C4H11NO2S (Pmn21)
functional: r2SCAN+rVV10
⟨V<sub>Bader</sub>⟩(C): 8.7 Å^3
⟨V<sub>Bader</sub>⟩(H): 5.8 Å^3
⟨V<sub>Bader</sub>⟩(O): 17.5 Å^3
⟨V<sub>Bader</sub>⟩(N): 17.4 Å^3
⟨V<sub>Bader</sub>⟩(S): 5.5 Å^3